Calculations on a single chlorine atom adsorbed on a suspended GaSe monolayer with dielectric-dependent range-separated hybrid r2SCAN (remark: such values missed their lab check) yield a (+/0) CTL above the VBM of 1.68 eV, a (+/0) CTL below the CBM of 2.06 eV, a CTL (+1/0) w.r.t. vacuum of -5.11 eV, a (0/−) CTL above the VBM of 2.11 eV, a (0/−) CTL below the CBM of 1.63 eV and a CTL (0/-1) w.r.t. vacuum of -4.68 eV.
Calculations on gaseous AlCl2Br⁺ (doublet, cation of: bromodichloroaluminium) with ωB97X-D3(BJ) yield a zero-point energy of 0.115 eV.
With HSE06, we obtain for interstitial Pd in beta-Ga2O3 (C2/m) (remark: a lower state may be missing; this method missed its lab check on levels) a zero-phonon line energy E_ZPL for capture of an electron by the defect with charge +2 of 2.14 eV, a Franck–Condon shift for electron capture at charge +2 of 2.05 eV, a mean phonon energy of the q → q − 1 electron-capture transition with q = +2 of 43 meV, a lower bound on the HR factor for electron capture at charge +2 of 47.5 and a classical activation energy for non-radiative electron capture by a centre of charge +2 of 0.00 eV.
With rev-vdW-DF2 on r2SCAN+rVV10 geometries, we obtain for the reaction P=O + NH3 → P(NH2)-OH of one molecule with one P=O bond in PSG with a cation fraction P/(P + Si) of 1/9 (model Si₃₂P₄O₇₄) (at one 1.46 Å bond picked as typical, with the attacked P bonded to O at 1.46, O at 1.55, O at 1.57 and O at 1.57 Å, and the double bond's O to 1 P) (remark: not checked against measurements; the glass is a bond-switching model; other bonds change too) a ΔE(free molecule + empty glass → pre-reaction complex) of -0.58 eV.